First-principles data

| compound | symmetry | case | experimental value | method | remark | result |
|---|---|---|---|---|---|---|
| Sn<sub>2</sub>BiKO<sub>6</sub> | #146 | - | - | PBEsol | - | calculated smallest direct gap 2.374 eV |
| tetradymite-type Bi<sub>2</sub>Se<sub>2</sub>Te | - | biaxially strained by +4.5% in the (11-20) plane, cell otherwise fixed | - | rev-vdW-DF2 | - | hole effective mass m<sub>h</sub>* harmonically averaged over directions 0.607 m_e; strain-induced change in total energy 24.39 meV per atom; mean in-plane stress σ<sub>∥</sub> (positive = tensile) 2.375 GPa |
| Cu<sub>2</sub>LuGeP | #107 | - | - | r2SCAN | - | N(E) within ~0.2 eV of E<sub>F</sub> 0.427 states/eV per atom |
| PbFCl-type YSF | - | - | a = 3.77, c = 6.8 Å (α (PbFCl type), X-ray powder diffraction), density 4.79 g/cm³ (tetragonal PbFCl type, X-ray density) | HSE06 | - | unit-cell parameter a 3.769 Å; lattice constant c 6.818 Å; calculated density 4.800 g/cm^3; mean nearest-neighbour distance 2.563 Å |
| ScYC<sub>3</sub>N<sub>6</sub> | #8 | - | - | r2SCAN | - | calculated energy band gap 2.37 eV |
| FeSi-type CrSi | - | - | formation enthalpy -12.7 kcal/mol (298 K) | RPA@r²SCAN | - | formation enthalpy -0.24 eV atom⁻¹ |
| NaRbFrSb | #164 | - | - | B1WC | - | calculated energy band gap 0.95 eV |
| InSc<sub>3</sub>Li<sub>4</sub>Te<sub>8</sub> | #12 | - | - | MS1 | doubtful: the gap is so narrow that the bands may be inverted | hole effective mass m<sub>h</sub>* harmonically averaged over directions 0.307 m_e |
| AlFe<sub>2</sub>Cr | #123 | - | - | PBEsol | - | formation enthalpy -0.20 eV atom⁻¹ |
| BTe | Fmm2 | - | - | r2SCAN | - | lowest photon energy hν with α ≥ 10 μm⁻¹ 3.158 eV; reflectivity at 589 nm 27.44 %; 589 nm refractive index 3.200; imaginary refractive index (589 nm) 0.000; 193 nm refractive index 1.864; imaginary refractive index (193 nm) 2.685 |
| TaSe<sub>5</sub> | #63 | under an applied pressure of 4.5 GPa | - | HISS | - | calculated energy band gap 0.00 eV |
| Al<sub>5</sub>Ni<sub>4</sub>Ru | #123 | uniaxial [001] strain of +0.75% | - | SevenNet-l3i5 (machine-learned potential) | - | strain-induced change in total energy 0.201 meV per atom; uniaxial tensile stress (negative in compression) 0.684 GPa |
| CV2 | P-3m1 | +1.2% uniaxial strain along [0001] | unstrained VC0.5 (alloy, orthorhombic, Pbcn): band gap 0 eV (a metal, no gap) | HSE06 | - | calculated energy band gap 0.00 eV |
| GaNa<sub>4</sub>Cl<sub>5</sub> | #12 | +2% equibiaxial strain in (001) | - | SevenNet-l3i5 (machine-learned potential) | - | V/N 24.8 Å³/atom |
| ordered Sn<sub>0.5</sub>Ge<sub>0.5</sub>Se | #31 | [100] axis strained by +1%, remaining dimensions unchanged | - | r²SCAN+rVV10 | - | hole effective mass m<sub>h</sub>* harmonically averaged over directions 0.284 m_e; strain-induced change in total energy 0.542 meV per atom; uniaxial tensile stress (negative in compression) 0.786 GPa |
| ScCuSeTe | #160 | uniaxial [11-20] strain of -4.5% | - | MACE-MPA-0 (machine-learned potential) | - | strain-induced change in total energy 5.852 meV per atom; uniaxial tensile stress (negative in compression) -1.456 GPa |